Simulation summary

compound	space group	system	method	remark	result
AgHfNi4	F-43m	-	SCAN	-	density of states within about 0.4 eV of the Fermi level 0.693 states/eV per atom
TaNbGa	I4mm	-	DFT-PBEsol	-	density of states within about 0.4 eV of the Fermi level 0.826 states/eV per atom
CoCrFeRu	I-4m2	superlattice with 1/1 periodicity	OFR2	doubtful	density of states within about 0.4 eV of the Fermi level 1.028 states/eV per atom; spin polarisation near the Fermi level 2.77 %; largest spin moment on one atom 1.937 μB
Ge3Y	Cmcm	-	vdW-DF	-	density of states within about 0.4 eV of the Fermi level 0.320 states/eV per atom
Ga2Y	Fd-3m	-	BEEF-vdW	-	density of states within about 0.4 eV of the Fermi level 0.464 states/eV per atom
CuPSr	P-6m2	-	WC	-	density of states within about 0.4 eV of the Fermi level 0.257 states/eV per atom
CCo2	Pnnm	-	hybrid DFT (HSE06)	-	density of states within about 0.4 eV of the Fermi level 0.518 states/eV per atom
Cu3MoNi3Ta	P-6m2	superlattice with 1/1 periodicity	DFT-PBEsol	-	density of states within about 0.4 eV of the Fermi level 1.048 states/eV per atom